With PBEsol, we obtain for Y₃ScGeBiSe₂ (space group Pm, monoclinic) (with the lattice vectors of Y₃ScGeBiTe₂) a calculated Eg of 0.00 eV.

With OFR2, we obtain for AgCu₈ (space group C2/m, monoclinic) a calculated Eg of 0.00 eV.

Calculations on a two-dimensional structure of GeBiSbTe₄ (both in-plane lattice constants changed by +3.6%) with r2SCAN yield a calculated Eg of 0.19 eV.

Calculations on ilmenite-type CdSnO₃ with HLE16 yield a calculated Eg of 2.34 eV. In experiments on CdSnO3 (R-3), the band gap is 3.07 eV (ilmenite).

Calculations on ZrSn₂S₄Se₂ (space group Cm, monoclinic) with LAK yield a calculated Eg of 1.08 eV.

Calculations on MnCo₂PdNi₄ (space group Pmmm, orthorhombic) with PBEsol yield a calculated Eg of 0.00 eV.

With rev-vdW-DF2, we obtain for AsOF (space group P2₁/c, monoclinic) a calculated Eg of 3.82 eV.

With r2SCAN, we obtain for Ni₂CoIn₂ (space group P3m1, trigonal) a calculated Eg of 0.00 eV.

Calculations on MnMoO₄ (space group P4/nbm, tetragonal) (with the lattice vectors of CaMoO₄) with HSE06 yield a calculated Eg of 3.30 eV.

With HSE06, we obtain for chalcopyrite CuGaS₂ a calculated Eg of 2.20 eV. When CuGaS2 (I-42d) is measured, the band gap is 2.4 eV (chalcopyrite, 300 K).

With rMS-RPBEl, we obtain for V₄FeIr₅ (space group P4/mmm, tetragonal) a calculated Eg of 0.00 eV.

Calculations on Ga5AlP2As4 (space group Pmm2) with HSE06@PBE yield a calculated Eg of 1.92 eV.

With rVV10, we obtain for C10H6N2O4 (space group P-1) (at 1.5 GPa) a calculated Eg of 1.79 eV.

With HSE06, we obtain for Bi₄Sb₃Se (space group Pm, monoclinic) (with the lattice vectors of Bi₄As₃Se) a calculated Eg of 0.00 eV.

Calculations on In₂SnI₄ (space group C2/m, monoclinic) with DD-RSH-CAM yield a calculated Eg of 2.12 eV.

Calculations on MoAgCl₆ (space group R3̄, rhombohedral) with r2SCAN yield a calculated Eg of 0.00 eV.